Formula	Symmetry	System	Method	Remark	net μ_spin per cell [Bohr magnetons]	Largest on-site spin moment [Bohr magnetons]
Hg6S3Se2Te	No. 156	phosphorus at the sulfur position (site 3 of 3), 16.7% P	PBEsol+D3(BJ)	doubtful	0.237	0.036
Sn2S3Se	No. 44	iron at the tin position (next to 4 S and 2 Se), 1 in 8	GGA-PBE	-	2	1.778
manganese chromium oxide (MnCr2O4)	No. 216	neutral vacant chromium site, 28-atom cell	PW91+U	-	18	4.513
lead zirconium titanium oxide (Pb2ZrTiO6)	No. 99	neutral vacant oxygen site (next to 1 Ti), 30-atom cell	GGA-PBEsol	-	0.092	0.021
aluminum tantalum nitride (Al3Ta3N8)	No. 6	neutral vacant aluminum site (site 3 of 3), 42-atom cell	r²SCAN	-	3	0.575
CuFeTi2O6	R3	Ga substituting for Ti (site 2 of 2), 1 in 8	r²SCAN	-	21	3.844
SnGeO4	Cmmm	V substituting for Sn, 1 in 4	GGA-PBEsol	-	1	0.939
Na2ZnHfO4	C2/m	La substituting for Hf, 25% La	GGA-PBEsol	doubtful	0.345	0.062
magnesium cadmium fluoride (MgCdF4)	No. 65	oxygen at the fluorine position (4-fold site), under +1.5% of biaxial strain in the (010) plane ({110} on the underlying tetragonal axes), 25% O	PW91	-	1	0.524
B6N5P	No. 146	oxygen at the nitrogen position (site 2 of 3), 1 in 20	LDA	-	1	0.192
Ga4Se3S	No. 156	neutral vacant gallium site (site 3 of 4), under -2.4% of biaxial strain in the (0001) plane, 32-atom cell	PBE+D3(BJ)	doubtful: the moment doesn't fit the electron count, so bands are partly filled on this k-mesh	0.556	0.087
lanthanum yttrium tantalum oxide (LaYTa2O8)	No. 3	tungsten at the tantalum position (site 2 of 2), 1 in 4	GGA-PBE	-	1	0.321